DFT-PBEsol predicts that rhombohedral Ge2Si2C (R3m) has an electronic density of states near the Fermi level (within about 0.2 eV) of 0.151 states/eV per atom.

PET-OMat-S (machine-learned potential) predicts that rhombohedral CaCdFe4O8 (R3m) has a cell volume per atom of 12.4 Å³ per atom.

DFT-PBEsol predicts that orthorhombic Mn2Fe5Co (Amm2) has a heat of formation of 0.07 eV atom⁻¹.

DFT-PBEsol gives trigonal TaNb2N3 (P-3m1) a cell volume per atom of 10.5 Å³ per atom.

When unstrained TiO2 (rutile, P42/mnm) is measured, the highest zone-centre phonon is 826 cm⁻¹ (single crystal, B2g mode). GFN1-xTB (tight binding) gives rutile TiO2 (P42/mnm) (-3% biaxial strain in the (001) plane) (remark: without LO-TO splitting) a highest phonon wavenumber at q = 0 (without LO–TO splitting) of 736 1/cm.

PBE+D3(BJ) gives monoclinic HfSnS4 (P2/m) (+3% biaxial strain in the (100) plane, other dimensions held) (remark: without LO-TO splitting) a highest phonon wavenumber at q = 0 (without LO–TO splitting) of 308 1/cm.

DFT-PBE predicts that Al2AsSb (R3m) has a wavenumber of the lowest-lying optical phonon at the Brillouin zone centre (negative if imaginary) of 59.97 1/cm.

CHGNet 0.3.0 (machine-learned potential) gives rhombohedral NiFe3O6 (R3) a wavenumber of the lowest-lying optical phonon at the Brillouin zone centre (negative if imaginary) of 133.6 1/cm.

DFT-PBEsol predicts that monoclinic PtPdNi2Ge4 (Pm) (-1.2% uniaxial strain along [010]) has a length of lattice vector a of 5.549 Å, a unit-cell parameter b of 3.523 Å, a lattice parameter c of 5.986 Å, a mass density of 10.06 g cm⁻³, an average nearest-neighbor distance of 2.410 Å and a minimum first-shell coordination distance d_min of Pt of 2.408 Å.

PET-OMAD-S (machine-learned potential) gives rhombohedral La2WS6 (R-3) (remark: without LO-TO splitting) a highest phonon wavenumber at q = 0 (without LO–TO splitting) of 367 1/cm.

DFT-PBE gives monoclinic Ta2NbMoC4 (Cm) (+2.4% biaxial strain in the (001) plane) a distance from carbon to the furthest atom in its first coordination sphere of 2.331 Å and a lattice strain Δd/d0 of the (001) planes of -1.325 %.

DFT (LDA) gives monoclinic FeBi2SnO6 (Cm) (remark: not the ground state) a magnetic moment per atom of 0.41 μB/atom.

PBE0 gives trigonal C5Si (P3m1) (+1.5% biaxial strain in the (0001) plane) a calculated VBM–CBM gap of 3.17 eV.

optB88-vdW predicts that Co2RhPt (P3m1) has an electronic density of states near the Fermi level (within about 0.2 eV) of 1.138 states/eV per atom, a spin polarization near EF of -25.86 % and a maximum site-projected spin moment of 1.882 Bohr magnetons.

SevenNet-0+D3(BJ) (machine-learned potential) gives monoclinic Cd3In2GeO8 (Cm) a cell volume per atom of 13.9 Å³ per atom.

DFT-PBEsol gives cubic PdNi (Pm-3m) an electronic density of states near the Fermi level (within about 0.2 eV) of 1.497 states/eV per atom, an average Fermi velocity of 2.690 10⁵ m/s, a maximum site-projected spin moment of 0.825 Bohr magnetons and an energy relative to the C2/m phase of 49.68 meV/atom.

DFT (LDA) predicts that monoclinic ordered Ga0.5Al0.5Sb (Cm) has a cell volume per atom of 28.0 Å³ per atom.

DFT-PBEsol gives rhombohedral MgScAlO4 (R3m) (+0.8% uniaxial strain along [11-20]) a strain energy Es of 0.368 meV/atom and an applied uniaxial stress (σ > 0 for tension) of 1.518 GPa.

EAM (force field) gives Fe5Ni2 (C2/m) a Hill shear modulus of 71.64 GPa and a VRH Young's modulus of 187.4 GPa.

DFT-PBEsol gives trigonal GeSi2 (P3m1) (-1.6% biaxial strain in the (11-20) plane) a wavenumber of the lowest-lying optical phonon at the Brillouin zone centre (negative if imaginary) of 67.70 1/cm.

PBE+D3(BJ) predicts that WMoSe4 (P-6m2) (-1% biaxial strain in the (0001) plane) has a wavenumber of the lowest-lying optical phonon at the Brillouin zone centre (negative if imaginary) of 29.27 1/cm, an average electronic part of the relative permittivity of 13.70 and a directionally averaged long-wavelength refractive index of 3.701.

GFN1-xTB (tight binding) gives rhombohedral ordered Ga0.6Al0.4As (R3m) a cell volume per atom of 23.1 Å³ per atom.

DFT-r2SCAN gives orthorhombic NbMo (Cmmm) a density of states at the Fermi level of 0.585 states/eV per atom, an average Fermi velocity of 8.134 10⁵ m/s, a Hill shear modulus of 70.38 GPa, a VRH Young's modulus of 191.2 GPa, a Voigt-Reuss-Hill Poisson ratio ν_VRH of 0.358 and a polycrystalline longitudinal sound velocity of 5.812 km s⁻¹.

DFT-PBE gives a 2D slab of BiSbSTe2 (-1% biaxial strain in its plane) an EA of 4.27 eV.